Calculated properties

Calculations on the dissociation of gas-phase SOF3⁺ into SOF2⁺ and F with ωB97M-V//ωB97X-D3(BJ) (remark: not checked against measurements) yield a reaction energy for dissociation at 0 K of 4.41 eV.

Calculations on the gas-phase dissociation Ir(allyl)2⁻ → Ir(allyl) + allyl⁻ with ωB97M-V//ωB97X-D3(BJ) (remark: not checked against measurements) yield a reaction energy for dissociation at 0 K of 4.49 eV.

With ωB97M-V//ωB97X-D3(BJ), we obtain for the gas-phase dissociation InH2(NHMe)⁺ → InH(NHMe) + H⁺ (remark: not checked against measurements) a reaction energy for dissociation at 0 K of 8.72 eV.

With ωB97M-V//ωB97X-D3(BJ), we obtain for the gas-phase dissociation HfCp2Cl⁺ → HfCpCl⁺ + Cp (remark: not checked against measurements) a reaction energy for dissociation at 0 K of 5.20 eV.

Calculations on the gas-phase fragmentation [GeF(OH)2]⁺ → [GeF(OH)]⁺ + OH with ωB97M-V//ωB97X-D3(BJ) (remark: not checked against measurements) yield a reaction energy for dissociation at 0 K of 4.05 eV.

With ωB97M-V//ωB97X-D3(BJ), we obtain for the gas-phase dissociation nBuSH⁺ → CH2CH2SH⁺ (rearranged) + C2H5 (parent molecule: 1-butanethiol) (remark: not checked against measurements) a reaction energy for dissociation at 0 K of 1.37 eV.

Calculations on the gas-phase dissociation HtBu-amd⁺ → (CH3)3CNHC(CH2)NC(CH3)3 + H⁺ (parent molecule: N,N'-di-tert-butylacetamidine) with ωB97M-V//ωB97X-D3(BJ) (remark: not checked against measurements) yield a reaction energy for dissociation at 0 K of 10.18 eV.

With ωB97M-V//ωB97X-D3(BJ), we obtain for gas-phase fragmentation of the WCl2Br⁻ anion to WCl2⁻ and atomic bromine (remark: not checked against measurements; includes a large, rough spin-orbit shift; a ground state's spin is unsure) a reaction energy for dissociation at 0 K of 3.54 eV.

Calculations on the gas-phase dissociation AsH2(iPr)⁺ → AsH2 + iPr⁺ with ωB97M-V//ωB97X-D3(BJ) (remark: not checked against measurements) yield a reaction energy for dissociation at 0 K of 1.03 eV.

Calculations on the gas-phase dissociation HfF(NMe2)3⁻ → Hf(NMe2)3⁻ + F with ωB97M-V//ωB97X-D3(BJ) (remark: not checked against measurements; the ion is at best metastable) yield a reaction energy for dissociation at 0 K of 6.44 eV.

With ωB97M-V//ωB97X-D3(BJ), we obtain for the gas-phase dissociation AlMe2(OAc)⁻ → AlMe(OAc) + CH3⁻ (remark: not checked against measurements; the ion is at best metastable) a reaction energy for dissociation at 0 K of 3.46 eV.

With ωB97M-V//ωB97X-D3(BJ), we obtain for the gas-phase dissociation SiHF2Cl⁺ → SiHFCl + F⁺ (remark: not checked against measurements) a reaction energy for dissociation at 0 K of 12.12 eV.

Calculations on the gas-phase dissociation SnH2(OMe)⁺ → SnH2⁺ (as loosely held pieces) + OCH3 with ωB97M-V//ωB97X-D3(BJ) (remark: not checked against measurements) yield a reaction energy for dissociation at 0 K of 2.53 eV.

With ωB97M-V//ωB97X-D3(BJ), we obtain for the gas-phase dissociation Bi(OMe)3⁺ → Bi(OMe)2⁺ + OCH3 (remark: not checked against measurements) a reaction energy for dissociation at 0 K of 1.07 eV.

Calculations on the gas-phase dissociation AlMe2⁻ → AlMe + CH3⁻ with ωB97M-V//ωB97X-D3(BJ) (remark: not checked against measurements) yield a reaction energy for dissociation at 0 K of 2.64 eV.

With ωB97M-V//ωB97X-D3(BJ), we obtain for the gas-phase dissociation Ga(NHMe)3⁺ → Ga(NHMe)2 + NHMe⁺ (rearranged) (remark: not checked against measurements) a reaction energy for dissociation at 0 K of 1.54 eV.

With ωB97M-V//ωB97X-D3(BJ), we obtain for the gas-phase dissociation ZnMe(CH2tBu)⁺ → Zn(CH2tBu)⁺ + CH3 (remark: not checked against measurements) a reaction energy for dissociation at 0 K of 1.56 eV.

With ωB97M-V//ωB97X-D3(BJ), we obtain for the gas-phase dissociation Cu(acac)(PH3)⁺ → Cu(acac)⁺ + PH3 (acac: acetylacetonato) (remark: not checked against measurements; the double hybrid and the other functionals disagree) a reaction energy for dissociation at 0 K of 1.85 eV.

With ωB97M-V//ωB97X-D3(BJ), we obtain for the gas-phase dissociation SiH2(NHMe2)⁺ → SiH2 + HNMe2⁺ (remark: not checked against measurements) a reaction energy for dissociation at 0 K of 2.78 eV.

With ωB97M-V//ωB97X-D3(BJ), we obtain for the gas-phase dissociation BaO⁻ → Ba + O⁻ (remark: not checked against measurements) a reaction energy for dissociation at 0 K of 4.39 eV.

Calculations on the reaction SiCl2(NH2)2⁺(g) → SiCl(NH2)2(g) + Cl⁺(g) with ωB97M-V//ωB97X-D3(BJ) (remark: not checked against measurements) yield a reaction energy for dissociation at 0 K of 8.57 eV.

Calculations on the gas-phase dissociation CHFCl2⁻ (in loosely held pieces) → CHFCl⁻ + Cl with ωB97M-V//ωB97X-D3(BJ) (remark: not checked against measurements) yield a reaction energy for dissociation at 0 K of 3.00 eV.

With ωB97M-V//ωB97X-D3(BJ), we obtain for anion dissociation (InHCl⁻ → InCl + H⁻, gas phase) (remark: not checked against measurements) a reaction energy for dissociation at 0 K of 2.24 eV.

Calculations on removal of one neutral NH2 fragment from the free SnF(NH2)3⁻ ion to leave SnF(NH2)2⁻ with ωB97M-V//ωB97X-D3(BJ) (remark: not checked against measurements) yield a reaction energy for dissociation at 0 K of 1.04 eV.